Simulation summary

BaCa2Al2Ge2 (Immm); r²SCAN; n(Ge 4p) per atom summed over filled states 3.8; germanium 4p band centre (filled states only, Fermi level at zero) -1.96 eV
Cl6ScTlZn (#163); r2SCAN+rVV10; n(Cl 3p) per atom summed over filled states 5.5; barycentre of the filled part of the Cl 3p band referenced to the valence band edge Ev -2.08 eV
AsBr3F6S (#14); r2SCAN+rVV10; n(As 4s) per atom summed over filled states 0.6; barycentre of the filled part of the As 4s band referenced to the valence band edge Ev -9.79 eV; n(As 4p) per atom summed over filled states 0.9; barycentre of the filled part of the As 4p band referenced to the valence band edge Ev -6.02 eV; n(S 3p) per atom summed over filled states 3.0; barycentre of the filled part of the S 3p band referenced to the valence band edge Ev -4.60 eV
AgCaSrZn (#216); r²SCAN; n(Ag 4d) per atom summed over filled states 9.9; silver 4d band centre (filled states only, Fermi level at zero) -4.80 eV; n(Zn 3d) per atom summed over filled states 10; zinc 3d band centre (filled states only, Fermi level at zero) -7.24 eV